Computed values

Si-terminated bare CoSi2(111) surface (outermost trilayer Si-Co-Si), surface Co atom (bonded to 7 Si, and to C of the adsorbate; 1.2 Å below the adsorbate-free surface's top heavy atom) beside intact adsorbed W(CO)6, coverage 0.91 per nm² by r²SCAN+rVV10 (remark: partly dissociated, with a bond stretched by over 18%; at best metastable, as a reacted form is lower) => shortest bond length Co-Si 2.19 Å, longest bond length Co-Si 2.42 Å, bond length Co-C (to the adsorbate) 2.01 Å
O-terminated TiN(111) with 1 ML O on the sites of the next N layer and H on 1/3 of the O atoms, (ethylcyclopentadienyl)(pyrrolyl)ruthenium adsorbed, 0.93 nm² cell, gas at 10 Pa by transition-state theory on r²SCAN+rVV10 (remark: not checked against measurements) => log10 of the equilibrium fractional coverage by the intact molecule, ignoring reactions (250 °C) -2.2